Simulation summary

Task: estimate the r2SCAN+rVV10 result for trigonal KTbSnCl₆ (P-31c).
Answer: mean electron mass 3.30 m_e